DFT results

HSE predicts that BaIrPdIn2(100) surface [No. 129] (9.3 Å film) has a density of states within about 0.2 eV of the Fermi energy of 0.431 states/eV per atom.

GGA-PBEsol gives Ni3AuZn2 [P4/mmm] a density of states within about 0.2 eV of the Fermi energy of 0.427 states/eV per atom.

MS-B86bl predicts that Au3SnBi3(10-11) surface [No. 148] (13.6 Å film) has a density of states within about 0.2 eV of the Fermi energy of 0.406 states/eV per atom.

r²SCAN+SOC gives Pd2Si(111) surface [No. 225] (13.1 Å film) a density of states within about 0.2 eV of the Fermi energy of 0.415 states/eV per atom.

r²SCAN+SOC gives SrZn2Al5(010) surface [No. 71] (7.3 Å film) (remark: doubtful) a density of states within about 0.2 eV of the Fermi energy of 0.469 states/eV per atom.

LDA gives Zr3FeCu(110) surface [No. 12] (9.1 Å film) a density of states within about 0.2 eV of the Fermi energy of 1.102 states/eV per atom.

GGA-PBEsol predicts that BaTiBi3(10-10) surface [No. 194] (6.5 Å film) has a density of states within about 0.2 eV of the Fermi energy of 0.935 states/eV per atom.

r²SCAN predicts that NiBiTe(11-20) surface [No. 156] (4.0 Å film) (remark: doubtful) has a density of states within about 0.2 eV of the Fermi energy of 0.847 states/eV per atom.

optB88-vdW gives Hf5C4N [No. 87] a density of states within about 0.2 eV of the Fermi energy of 0.146 states/eV per atom.

LDA predicts that Ag3Te(0001) surface [No. 194] (4.7 Å film) has a density of states within about 0.2 eV of the Fermi energy of 0.421 states/eV per atom.

BLYP gives Cr5Al [P4/mmm] (remark: doubtful) a density of states within about 0.2 eV of the Fermi energy of 0.222 states/eV per atom, a DOS spin polarization near E_F of -55.01 % and a highest spin moment of any atom of 2.222 μB.

GGA-PBEsol gives the (100) surface of ScNi2Ge2 [I4/mmm] (5.8 Å film) a density of states within about 0.2 eV of the Fermi energy of 0.726 states/eV per atom.

HSE gives Sc3PtNi2 [No. 123] a density of states within about 0.2 eV of the Fermi energy of 0.505 states/eV per atom.

HSE gives TiTaB3(001) surface [No. 63] (6.1 Å film) a density of states within about 0.2 eV of the Fermi energy of 0.300 states/eV per atom.

LDA predicts that Ca2RuZn6 [No. 164] has a density of states within about 0.2 eV of the Fermi energy of 0.418 states/eV per atom.

HSE predicts that Mg2In7(0001) surface [No. 162] (14.6 Å film) (remark: doubtful: the k-mesh, or the interpolation on it, may be too coarse) has a density of states within about 0.2 eV of the Fermi energy of 0.369 states/eV per atom.